DFT results

## Q³ α-cristobalite SiO2(101) surface (4.9 SiOH nm⁻²), band of the O-H stretch of hydrogen-bonded OH bonded to Hf and Si (one mode per cell) at the reacting site before the step O-HfCl3* + MeOH → O-HfCl2(OMe)* + HCl (earlier: HfCl4 binds at O-H and loses Cl as HCl), supercell cross-section 1.6 nm²
r2SCAN+rVV10 results
remark: such values missed their lab check in r2SCAN+rVV10
harmonic wavenumber: 3537 cm⁻¹
harmonic wavenumber ν̃ of the deuterated analogue (D instead of H): 2576 cm⁻¹

## Si(110) with adsorbed H covering the rest of the surface, gain peak (mostly the umbrella of CH3 bonded to Si) in the infrared difference spectrum (after less before, reacting groups only, field normal to the surface, 20 cm-1 line width) of the step SiH3CH3(g) → SiH2CH3* + H* (at two bonded surface atoms (bare Ge and bare Ge)), supercell cross-section 1.3 nm²
r2SCAN+rVV10 results
remark: the product may have lower forms
harmonic wavenumber: 1266 cm⁻¹